formula; space group; case; theory; theoretical electronic band gap [eV]
rubidium cadmium zinc arsenide Rb2CdZnAs2; P-6m2; -; PBEsol0; 1.09
Ba6SrMg2Ca3 intermetallic; Imm2; -; HSE; 0.00
Ga7P4Sb3; R3m; -; optB88-vdW; 0.00
HfWTi2Si4; Pmm2; -; HSE; 0.00
strontium indium aluminum telluride SrInAlTe4; P4/nbm; -; HSE; 1.49
lanthanum zinc nickel oxide La2ZnNiO6; R-3; -; GW (G0W0@HSE06); 2.89
NaMg2AlS4; I-42m; +1.2% biaxial strain in the (100) plane; LMBJ; 4.94
Ta4W2Ti3 intermetallic; P-3m1; using the Ta4W2Mo3 cell parameters; HSE; 0.00